Calculated properties

Calculations on Si-site Al adjacent to Si-site Hf (Al_Si–Hf_Si) in α-quartz SiO2 [P3221, trigonal] (charge 0, spin 1/2, about C1 symmetry, nucleus: Si with 4 O at 1.60 to 1.62 Å, 3.48 Å from the atom with the most spin) with HSE06 (remark: HSE06, which gave the structure, may spread the hole too far) yield a N↑ − N↓ in the atom's Voronoi cell of -0.001 electrons, an atomic s spin population ρs (PAW sphere) of -0.002 electrons, a PAW-sphere p spin population of the atom of -0.002 electrons and a d-orbital spin population in the atom's PAW sphere of 0.002 electrons.
Calculations on the reaction Al(C2H5)3Cl* + Cu* → Al(C2H5)2Cl* + Cu(C2H5)* on Al/Cu-terminated η2-CuAl(001) (axes b < c < a) with rev-vdW-DF2 (remark: this method missed its lab check; the saddle is only one stage's, and another may be higher; DFT didn't follow the whole path) yield an ETS − EIS, with the reactants adsorbed separately as the initial state of 0.62 eV.
With HSE06, we obtain for P-site O adjacent to interstitial H (O_P–H_i) in zinc-blende InP (charge +1, spin 1/2, about C3v symmetry, nucleus: In with 1 O at 2.39 Å, 3 P at 2.52 to 2.55 Å and 1 H at 2.70 Å, 2.7 Å from the atom with the most spin, mean of 3 alike) (remark: this charge is never the stable one; the isotropic part lacks core polarization) an isotropic hyperfine coupling constant a_iso for ¹¹⁵In of 27.8 MHz and an axial hyperfine parameter b for indium-115 (with A∥ = a + 2b) of 10.4 MHz.
Calculations on the loss of one H atom from adsorbed H2O to the Ir(100) surface, leaving OH* and H* with harmonic transition-state theory on rev-vdW-DF2 (remark: this method missed its lab check on barriers) yield a log10 of the forward rate constant in s⁻¹ at 200 °C of 6.1, a log10 of the forward rate constant in s⁻¹ at 300 °C of 7.1, a log10 of the forward rate constant in s⁻¹ at 400 °C of 7.8, a common logarithm of the rate constant of the back reaction in s⁻¹ per site, at 300 °C and unit coverages of 3.8 and a log₁₀ of the surface reaction probability per collision from the gas phase at 300 °C of -3.3.
With r²SCAN on HSE06 geometries, we obtain for a substitutional S impurity adjacent to a substitutional Te impurity (S_Si–Te_Si) in c-Si (charge +1, spin 1/2, about Cs symmetry, nucleus: Si with 4 Si at 2.35 to 2.37 Å, 3.75 Å from the atom with the most spin, mean of 2 alike) (remark: probably depends on the cell's size; sensitive to the k-mesh) a N↑ − N↓ in the atom's Voronoi cell of 0.013 electrons.
With r²SCAN on r²SCAN+rVV10 geometries, we obtain for a C atom (in CH3Cd; bonded to 3 H and Cd) of reacted CdMe2 (split into CH3Cd (on Cu) and CH3 (on Cu)) on bare Cu(111) (coverage 1.14 per nm²) (remark: other products may be lower; the hole is probably overscreened in this small cell; a charge-transfer final state, so the main line may lie higher) a Bader charge of C with the core hole (hole charge included) of -1.15 e and a Bader electron gain ΔN of the adsorbate in response to core ionization (overestimates the transferred charge) of 0.74.
Calculations on Zn on Al's site next to Zr on Al's site in wurtzite AlN [P63mc] (charge -1, spin 1/2, about Cs symmetry, nucleus: Zr with 5 N at 1.99 to 2.70 Å, part of the defect and with the most spin) with PBEsol on HSE06 geometries yield a N↑ − N↓ in the atom's Voronoi cell of 0.551 electrons.
With r²SCAN, we obtain for an O atom (neighbours Ga at 1.86 Å (which has 4 O), Ga at 1.94 Å (4 O), Zn at 2.10 Å (4 O), Zn at 2.25 Å (5 O); 2.4 Å from the defect) at an O vacancy holding one H (charge +1; as H on metal; the missing O was bonded to 1 Ga and 2 Zn; nearest metals Zn at 2.0 Å, Ga at 2.1 Å, Zn at 2.3 Å, Ga at 2.9 Å and Ga at 3.2 Å) in amorphous gallium-zinc oxide (1:1 Ga:Zn) (remark: not checked against measurements; a learned potential made the glass; without the cell's charged background, about 0.2 eV higher per unit of positive charge; with the core hole its sign may differ) an initial-state O 1s core-level shift (CLS) from the mean O binding energy in the defect-free film of 0.38 eV and an initial-state O 1s core-level shift (CLS) from the same atom's binding energy in the pristine structure of 0.76 eV.
With rev-vdW-DF2, we obtain for the band of the scissor of CH2 bonded to two C (mixed with the antisymmetric deformation of CH3 bonded to C; one mode per cell) at the reacting site after the step O-H* + Si(nPr)Cl3 → O-Si(nPr)Cl2* + HCl on hydroxylated (-111) surface of monoclinic HfO2 with 2.3 terminal OH/nm² and 2.3 bridging OH/nm² (cell area 1.3 nm²) (remark: such values missed their lab check in r2SCAN+rVV10; the product may have lower forms) a harm. freq. of 1435 cm^-1.
With LAK ΔSCF on r²SCAN geometries, we obtain for an N atom (bonded to 5 Ti at 2.04 to 2.10 Å; 2.3 Å from the defect's centre; 2.2 Å into the electrode from the electrode's outer plane) at a Ti vacancy (in the electrode's outer plane) in a stack of stack of HfO2 (monoclinic, (010) orientation) between TiN(001) electrodes with its oxygen content raised by 3.7 atoms/nm² (remark: atoms' shifts narrowly missed their lab check; one small model of the interface; includes a wider rearrangement of the stack; atoms move off their sites) a N 1s BE (vs. EF, calibrated to one measured line) of 396.51 eV and a N 1s XPS chemical shift from the mean line of the electrode interior in the defect-free stack of -0.59 eV.
With BEEF-vdW on rev-vdW-DF2 geometries, we obtain for an ordered monolayer of the phosphonic acid C12H27O3P (R-PO(OH)2 → RPO3H* + ½ H2, R = dodecyl) on clean aluminum (111) surface (areal density 4.84 nm⁻², 1-molecule supercell) (remark: not checked against measurements; a thicker slab binds a little more weakly) a reaction energy per molecule relative to the uncoated surface and gas-phase molecules (negative = favorable) of -2.72 eV.
With rev-vdW-DF2//r²SCAN+rVV10, we obtain for the reaction Mg(CH3)* + F* → Mg vacancy + MgF(CH3)(g) at a top Mg atom (originally bonded to 3 O and 3 F) on fluorinated MgO(111), with 13.1 F per nm² (1.22 nm² surface cell) (remark: not checked against measurements) an energy to desorb the etch product of 5.17 eV.